Computed values

[r2SCAN] Nd3N2S (P-3m1): bulk modulus B_0 = 123 GPa